MgZnFe4O8 (space group R3m, no. 160) by r²SCAN+U => maximum local magnetic moment 3.96 Bohr magnetons, J_s 0.78 T, E(lowest non-FM order) − E(FM) -132 meV per magnetic atom [expt.: Mg0.5Zn0.5Fe2O4 (alloy, Fd-3m): saturation magnetisation 0.35 T (ceramic)]
MnO (space group Cmc2_1, no. 36), transition: Néel by r²SCAN+U fit to orders, Monte Carlo => Néel point from a spin-model fit to magnetic orders 199 K [expt.: MnO (rock-salt, Fm-3m): Néel temperature 116 K (neutron diffraction)]
alpha-MoB by r²SCAN, quasi-harmonic to first order => mean linear thermal expansion coefficient at room temperature from r2SCAN 5.5 ppm/K, linear thermal expansivity α averaged from 300 K to 1000 K using the r2SCAN meta-GGA 6.7 ppm/K, r2SCAN Grüneisen parameter γ at room temperature 1.75, constant-volume thermal pressure coefficient at room temperature from the r2SCAN functional 5.24 MPa/K
LuZrTaO6 (space group Cm, no. 8) by DFT-HSE06 => calculated energy band gap 5.0 eV
La3NbS6 (space group R-3c) by r²SCAN+rVV10 => heat of formation -2.1 eV atom⁻¹
Na2Cu6S5 (space group I-4m2, no. 119) by DFT-r2SCAN => magnetization M 0.0 Bohr magnetons per atom
LiCrO2 (space group R3m) by r²SCAN+rVV10 => magnetization M 0.0 Bohr magnetons per atom
CuMn2Ti2O6(OH)4 (space group P21/c) by PBE0 => calculated minimum direct band gap 4.20 eV, calculated density 4.22 g/cm3
LaCu3Ru4O12 (space group Im-3, no. 204) by DFT-r2SCAN => magnetization M 0.2 Bohr magnetons per atom
CaYIr4B4 (space group F222, no. 22) by DFT-r2SCAN => heat of formation -0.8 eV atom⁻¹
GdZrSb (space group I4/mmm, no. 139) by DFT-r2SCAN => calculated density 7.92 g/cm3, crystal binding energy relative to isolated atoms 5.01 eV atom⁻¹, DOS at the Fermi level 0.84 per eV per atom
Rb3Pt2Sc3S10 (space group Cm, no. 8) by DFT-r2SCAN => volume 25 A^3/atom